DFT results

ZrO2:Y (18.8 cat%) in the monoclinic P21/c phase with compensating V_O on 4.69% of sites, fully relaxed, single Zr26Y6O61 SQS; PBEsol (remark: not checked against measurements); calculated bandgap energy (counting any defect levels) 3.58 eV
tin-doped ZrO2, monoclinic P21/c polymorph, 6.25% cation-site doping, fully relaxed, single Zr30Sn2O64 SQS; HSE06 on r²SCAN+rVV10 geometries (remark: not checked against measurements); calculated bandgap energy (counting any defect levels) 5.05 eV